Calculations on an Ag antisite on the Ba site (AgBa) in Ag1 Ba1 F1 Te1 (space group P4/nmm, No. 129) (in the growth that favours it most) with r²SCAN+rVV10 with HSE06 band edges yield an E_f(q = 0, E_F = E_VBM) of 1.44 eV, an E_f(q = -1, E_F = E_VBM) of 1.51 eV, an E_f(q = -2, E_F = E_VBM) of 4.32 eV and an E_f(q = -3, E_F = E_VBM) of 6.96 eV.

Calculations on an interstitial Ni atom adjacent to substitutional S (Ni_i–S_Si) in c-Si with HSE (remark: shallow levels aren't counted) yield an upper limit of the stable charge-state range of 2 e.

Calculations on a silicon–oxygen divacancy (VSi–VO) in alpha-quartz SiO2 (space group P3221, No. 154) with r²SCAN (remark: v_O–v_Si(-2) may not be converged; the host may rearrange around v_Si(-2)) yield a binding energy E_b (positive = bound) for (V_O-V_Si)²⁻ from V_O⁰ + V_Si²⁻ of 5.87 eV.

With r²SCAN with HSE06 band edges, we obtain for Br at the Se position (BrSe) in Au1 Cu1 Se4 (space group P21/m, No. 11) (site 2e at 0.65 0.25 0.07, in the growth that favours it most) (remark: further charges may be stable) a midgap formation energy of 1.26 eV.